First-principles data

CH3C(O)OOH + Si(CH3)(OSiH3)3 reaction yielding CH3COOH + Si(OCH3)(OSiH3)3 in water, 1 M undissociated species in pure water, implicit solvent only / ωB97M-V/C-PCM//B3LYP-D4 (remark: checked against only a few measurements) / reaction free energy at 25 °C: -325.1 kJ/mol
solution reaction HCl + Ti(NH2)3(NHTi(NH2)3) → TiCl(NH2)3 + Ti(NH2)4 (solvent: water), 1 M undissociated species in pure water, implicit solvent only / PBE0-D3(BJ)/SMD//B3LYP-D4 (remark: checked against only a few measurements) / reaction free energy at 25 °C: -92.8 kJ/mol
HCl + Zr(OH)3(NH2) reaction yielding NH3 + ZrCl(OH)3 in water, 1 M undissociated species in pure water, implicit solvent only / ωB97M-V/SMD//B3LYP-D4 (remark: checked against only a few measurements) / reaction free energy at 25 °C: -107.2 kJ/mol / ΔE_elec of reaction: -101.1 kJ/mol
aqueous-phase reaction of Sc(OH)2(NHSc(OH)2(H2O))(H2O) with H2O2 to give Sc(OH)2(OOH)(H2O) and Sc(OH)2(NH2)(H2O), 1 M undissociated species in pure water, implicit solvent only / LC-ωPBE-D3(BJ)/SMD//B3LYP-D4 (remark: checked against only a few measurements) / reaction free energy at 25 °C: -54.5 kJ/mol
SiF(OSiH3)3 + H2O reaction yielding SiH3(OH) + SiF(OH)(OSiH3)2 in water, 1 M undissociated species in pure water, implicit solvent only / r2SCAN-D4/SMD//B3LYP-D4 (remark: checked against only a few measurements) / reaction free energy at 25 °C: 4.6 kJ/mol
H2O + Si(OH)(GeH3)(SiH3)2 reaction yielding Si(OH)2(SiH3)2 + GeH4 in water, 1 M undissociated species in pure water, implicit solvent only / DLPNO-CCSD(T)/CBS//B3LYP-D4 plus ωB97M-V/SMD solvation (remark: checked against only a few measurements) / reaction free energy at 25 °C: -77.4 kJ/mol
H2O2 + Ge(OH)3(GeH3) reaction yielding H2O + Ge(OH)3(OGeH3) in water, 1 M undissociated species in pure water, implicit solvent only / ωB97M-V/C-PCM//B3LYP-D4 (remark: checked against only a few measurements) / reaction free energy at 25 °C: -367.6 kJ/mol
NH3 + SiH2(SiH3)2 reaction yielding SiH2(NH2)(SiH3) + SiH4 in water, 1 M undissociated species in pure water, implicit solvent only / LC-ωPBE-D3(BJ)/SMD//B3LYP-D4 (remark: checked against only a few measurements) / reaction free energy at 25 °C: -22.4 kJ/mol
the aqueous reaction H2O2 + As(OH)2(OAs(OH)2) → As(OH)2(OOH) + As(OH)3, undissociated molecules at 1 mol/L in pure water, no explicit solvent / PBE0-D3(BJ)/SMD//B3LYP-D4 (remark: checked against only a few measurements) / reaction free energy at 25 °C: -1.6 kJ/mol
CH3C(O)OOH + SiH2(OH)(SbH2) reaction yielding CH3COOH + SiH2(OH)(OSbH2) in water, 1 M undissociated species in pure water, implicit solvent only / PBE0-D3(BJ)/SMD//B3LYP-D4 (remark: checked against only a few measurements) / reaction free energy at 25 °C: -402.0 kJ/mol
aqueous reaction H3PO4 + Zn(OH)(OIn(OH)2(H2O))(H2O)2 → Zn(OH)(OP(O)(OH)2)(H2O)2 + In(OH)3(H2O), 1 M undissociated species in pure water, implicit solvent only / ωB97M-V/SMD//B3LYP-D4 (remark: checked against only a few measurements) / reaction free energy at 25 °C: -14.2 kJ/mol / ΔE_elec of reaction: -4.4 kJ/mol
CH3C(O)OOH + GeH2(OH)(SnH3) reaction yielding CH3COOH + GeH2(OH)(OSnH3) in water, 1 M undissociated species in pure water, implicit solvent only / r2SCAN-D4/SMD//B3LYP-D4 (remark: checked against only a few measurements) / reaction free energy at 25 °C: -348.7 kJ/mol